Simulation summary

PBE0@PBE predicts that hafnium orthosilicate (HfSiO4) (I41md, tetragonal) has a computed min. direct gap of 6.038 eV.
HSE06@PBE predicts that the cadmium zinc selenide Cd3ZnSe4 (Cm, monoclinic) has a computed min. direct gap of 1.582 eV.